| Compound | Symmetry | Method | Energy above competing phases [meV/atom] |
|---|---|---|---|
| La2Cr2As2O3 | I4/mmm | r²SCAN | -1 |
| Rb2Mn3SnAs4 | Cm | r2SCAN+rVV10 | 6 |
| CsLa2Br4Cl | I4/mcm | HSE06+D3 | 48 |
| YMoI4Br2 | C2 | r2SCAN+rVV10 | 80 |